scalar-relativistic r2SCAN predicts that the Mo + Te system (two neutral atoms in free space) (lowest electronic state found, head-on collision, by centre-of-mass energy) (remark: not checked against measurements) has a distance of closest approach (at 1 eV) of 2.009 Å, a distance of closest approach (at 3 eV) of 1.925 Å, a distance of closest approach (at 10 eV) of 1.756 Å, a distance of closest approach (at 30 eV) of 1.534 Å, a distance of closest approach (at 100 eV) of 1.236 Å and a distance of closest approach (at 300 eV) of 0.963 Å.
LAK on r2SCAN geometries predicts that a Ga atom (bonded to 4 O at 1.85 to 1.96 Å) in amorphous In-Ga-O with In:Ga = 1:5 (defect-free, quenched sample 2) (remark: such values missed their lab check; a learned potential made the glass) has a quadrupole coupling C_Q of ⁷¹Ga of 27.9 MHz.
scalar-relativistic r2SCAN gives the F + Tc system (two neutral atoms in free space) (lowest electronic state found, the interaction energy over the bare nuclei's repulsion) (remark: not checked against measurements; r2SCAN's free Tc atom has a configuration that isn't the lowest in CCSD(T)) a screening function (0.8 Å apart) of 0.0188, a screening function (0.9 Å apart) of 0.0123, a screening function (1 Å apart) of 0.00805, a screening function (1.1 Å apart) of 0.00515, a screening function (1.2 Å apart) of 0.00313 and a screening function (1.3 Å apart) of 0.00161.
r²SCAN gives the polar Pca2₁ phase of HfO2 with 18.8 cat.% Nd and compensating vacancies on 4.69% of O sites (stress-free, one quasi-random Hf26Nd6O61 cell, single domain, axis 1 the long one and 3 along the polarization as counted from fluorite) (remark: not checked against measurements; the polar phase is strongly distorted) a piezoelectric constant d33 of -1.1 pm/V, a piezoelectric constant d31 of -2.5 pm/V, a piezoelectric constant d32 of -0.6 pm/V, a piezoelectric constant d15 of 1.4 pm/V, a piezoelectric constant d24 of 5.1 pm/V and a piezoelectric constant d33,f of a clamped film (along c) of -2.10 pm/V.
r2SCAN+rVV10 predicts that hexafluorobutadiene adsorbed on α-quartz SiO2(0001) with 9.7 geminal silanols per nm² (coverage 0.70 per nm², intact) has a deformation energy of the surface of 0.02 eV, a deformation energy of the adsorbate of 0.00 eV, an interaction energy of the deformed adsorbate and surface of -0.49 eV and a nonlocal dispersion term of the adsorption energy of -0.29 eV.
rev-vdW-DF2 with spin-orbit coupling predicts that bilayer MoS2 (0° twist, halfway between AbA BcB and AbA CaC) (sites lettered from the bottom, anions in capitals, doped by two symmetric gates, carriers at 300 K, atoms held fixed) (remark: not checked against measurements) has an electronic free energy relative to AbA BcB stacking with 3×10¹³ holes per cm² of 17.36 meV per unit cell, an electronic free energy relative to AbA BcB stacking with 1×10¹³ holes per cm² of 16.68 meV per unit cell, an electronic free energy relative to AbA BcB stacking with 0.3×10¹³ holes per cm² of 16.37 meV per unit cell, an electronic free energy relative to AbA BcB stacking with no carriers of 16.23 meV per unit cell, an electronic free energy relative to AbA BcB stacking with 0.3×10¹³ electrons per cm² of 16.24 meV per unit cell and an electronic free energy relative to AbA BcB stacking with 1×10¹³ electrons per cm² of 16.26 meV per unit cell.
ωB97M(2)//PBE0-D3(BJ) predicts that gaseous Cu(Me-amd) (10 Pa in 100 Pa of N2, Me-amd: N,N'-dimethylacetamidinate) (remark: not checked against measurements) has a log10 of the equilibrium fraction of formula units that are monomers (100 °C) of -23.7, a log10 of the equilibrium fraction of formula units that are monomers (200 °C) of -17.1, a log10 of the equilibrium fraction of formula units that are monomers (300 °C) of -12.8 and a log10 of the equilibrium fraction of formula units that are monomers (400 °C) of -9.7.
RPBE on rescaled r2SCAN geometries gives an unsupported (110) film with a thickness of 5.06 nm, made of cubic Cu (space group Fm-3m) (40 atomic layers) (remark: not checked against measurements) an excess energy over the bulk crystal (0 K) of 0.038 eV/atom and an excess energy per nominal surface area (0 K) of 1.29 J/m².
r²SCAN gives a Zn atom (neighbours O at 1.92, 1.94 and 2.01 Å; H at 1.67 Å; nearest metal Zn at 2.98 Å; 1.67 Å from the defect) at interstitial H (charge -1; as H on metal; nearest metals Zn at 1.7 Å, Ga at 1.9 Å, Zn at 2.6 Å, Ga at 2.9 Å and In at 3.0 Å) in amorphous In-Ga-Zn oxide (In:Ga:Zn = 1:2:1) (remark: such values missed their lab check; a learned potential made the glass; usually not the lowest form at this charge; includes a lasting rearrangement of the glass; the sign means little, as η is near 1) a quadrupole coupling C_Q of ⁶⁷Zn of 18.5 MHz and a field-gradient asymmetry η of 0.93.
PBE0-D3(BJ)/SMD//B3LYP-D4 with no outer waters gives the aqueous equilibrium [SbF3(OH)]⁻ + HF ⇌ [SbF4(H2O)]⁻ (remark: not checked against measurements, and ωB97M-V/SMD's mean absolute error on binding constants is 8.1 log units) a log10 of the equilibrium constant at 25 °C of 3.1.
r²SCAN gives Al on Si's site in HfSiO4 (space group I41/amd) (in its lowest form at each charge) (remark: not checked against measurements) a lowest principal value of the elastic dipole (positive if it expands the crystal) (charge -1, Fermi level at the valence band top) of 5.9 eV, a middle principal value of the elastic dipole (positive if it expands the crystal) (charge -1, Fermi level at the valence band top) of 5.9 eV and a highest principal value of the elastic dipole (positive if it expands the crystal) (charge -1, Fermi level at the valence band top) of 12.9 eV.
RPBE on rescaled r2SCAN geometries gives an additional F atom in a-W2N (mean over cells, without zero-point energy) (remark: not checked against measurements; a cell of the glass isn't fully settled; leaves out a cell with no converged saddle; for H in metallic glasses such barriers are mostly above the measured ones; a learned potential made the glass) an activation energy of permeation (per atom, from F2 gas) of 0.31 eV.